Task: estimate the HSE06 result for a near-interface Ge dangling bond backed by three Ge, GeO2 on Ge(001) (0.9 Å into the Ge from interface 1, total charge +1, reaction: Ge-H + H in a bond of the channel → bare Ge + H2) (remark: one path at one site in one model; an end point may not be fully relaxed; the path dips below its end; not checked against measurements).
Answer: FS energy vs. bare neutral DB, H2(g) and a hole at the Ge VB edge 0.47 eV

Task: estimate the HISS result for a near-interface Ge dangling bond backed by three Ge, Al2O3 on Ge(001) (0.6 Å into the Ge from interface 2, the lower (001) face of Ge against Al2O3, total charge +1, reaction: Ge-H + H on an anion → bare Ge + H2) (remark: one path at one site in one model; the end was held apart, and is no minimum; not checked against measurements).
Answer: FS energy vs. bare neutral DB, H2(g) and a hole at the Ge VB edge 0.20 eV